DFT results

the reaction H2* → 2 H* on Ru(0001) precovered with 1.3 cymene per nm² (1.59 nm² cell, cymene: p-cymene) was studied in rev-vdW-DF2 (remark: this method missed its lab check on clean surfaces' barriers; an adsorbed state may be short-lived; the top lies below the separated reactants or products), where its activation barrier from the adsorbed reactant equals -0.04 eV. Within RPBE//rev-vdW-DF2, the dissociation of adsorbed CH₃OH into adsorbed CH₃O and H on CH₂CHCH₂-precovered Mo(110) (2.7 CH₂CHCH₂ per nm²) (1.12 nm² cell) is found to have an activation barrier from the adsorbed reactant of 0.39 eV, a reverse activation barrier from the separately adsorbed products of 1.71 eV and an energy of the transition state less that on the clean surface, both relative to the gas of 0.29 eV.